Calculated properties

a single Ni adatom on Ag(110) was studied in r²SCAN+rVV10 (remark: this method missed its lab check on barriers; the adatom is metastable, as it's lower once it enters or rearranges the surface), where its hopping diffusion barrier E_hop along the lowest-barrier direction equals 0.289 eV, its ΔE_hop, second easiest direction equals 1.283 eV and its E_a (exchange mechanism, adatom with surface atom) equals 0.271 eV.